PBEsol+D3 gives a two-dimensional structure of indium gallium telluride InGaTe2 in P3m1, #156 (2 monolayers) (remark: doubtful) an ionization potential of 4.7 eV.
r2SCAN+rVV10 predicts that a two-dimensional structure of ilmenite-type SnTiO3 (1-layer slab) has an ionization potential of 5.8 eV.
HISS gives a two-dimensional structure of PtTe2 (platinum ditelluride) an ionization potential of 5.2 eV.
HSE06 gives the (010) LuH2O2Cl surface in P21/m, #11 (slab thickness = 6.9 Å) an ionization potential of 8.2 eV.
r2SCAN+rVV10 predicts that the (100) surface of LuScO3 in Pnma (11.3 Å film) has an ionization potential of 6.1 eV.
optPBE-vdW predicts that the (11-20) In4AlAs3Sb2 surface in R3m, #160 (slab thickness = 8.7 Å) has an ionization potential of 5.0 eV.
r²SCAN gives a neutral Mn-on-Ca antisite defect in a sheet of calcium manganese iodide Ca2MnI6 (36-atom host supercell) an ionization potential of 6.5 eV.
r2SCAN+D3(BJ) predicts that the (100) facet of yttrium scandium indium nitride Y3Sc2InN6 in C2/m, #12 (slab thickness = 15.0 Å) has an ionization potential of 3.2 eV.
MS0 gives a two-dimensional structure of PbClI in P3m1, #156 (4 monolayers) (remark: doubtful) an ionization potential of 6.3 eV.
HSE06 predicts that the (010) facet of ZrTe2 (zirconium ditelluride) in C2/m, #12 (slab thickness = 3.9 Å) (remark: doubtful: this k-mesh is coarse for a metal) has an ionization potential of 5.4 eV.
HSE06 gives the (10-10) surface of Na6OTe2 in P-3m1 (17.6 Å film) an ionization potential of 4.9 eV.
HSE06 gives the (100) surface of Rb2CaSn2Se4 in C2/m (7.7 Å film) an ionization potential of 4.9 eV.
mTASK gives the (110) facet of scandium zirconium oxide Sc2Zr2O7 in C2/m, #12 (slab thickness = 15.8 Å) an ionization potential of 6.8 eV.
r²SCAN predicts that the (110) facet of Sr2Ta2O7 (strontium pyrotantalate) in C2/m, #12 (slab thickness = 11.2 Å) has an ionization potential of 6.3 eV.
OFR2 gives a two-dimensional structure of InS (indium monosulfide) in R-3m, #166 (4 monolayers) an ionization potential of 5.9 eV.
HSE06 gives a two-dimensional structure of Sn4Ge4Se5Te3 in Pm, #6 (1-layer slab) (remark: doubtful) an ionization potential of 4.3 eV.
LDA predicts that the (100) Hg2SeTe surface in Pmn21, #31 (slab thickness = 6.7 Å) has an ionization potential of 5.3 eV.
r²SCAN predicts that the (010) surface of InGa4As4Sb in Imm2 (8.3 Å film) has an ionization potential of 4.8 eV.
LDA predicts that a two-dimensional structure of HfSe2 (hafnium diselenide) in R-3m, #166 (1-layer slab) has an ionization potential of 5.6 eV.
TM gives the (001) facet of sodium indium iodide NaIn2I3 in Immm, #71 (slab thickness = 7.2 Å) an ionization potential of 5.1 eV.
r2SCAN+rVV10 predicts that the (110) Sc3BC3 surface in P4/mmm, #123 (slab thickness = 4.7 Å) has an ionization potential of 3.6 eV.
MS1 predicts that the (100) beta-NaFeO2-type magnesium tin nitride surface (slab thickness = 5.9 Å) has an ionization potential of 4.9 eV.
HSE06 predicts that the (110) facet of cesium scandium silver fluoride Cs2ScAgF6 in Fm-3m, #225 (slab thickness = 6.3 Å) has an ionization potential of 7.6 eV.
PBEsol predicts that the (110) facet of cesium silver iridium chloride Cs2AgIrCl6 in Fm-3m, #225 (slab thickness = 7.1 Å) has an ionization potential of 5.4 eV.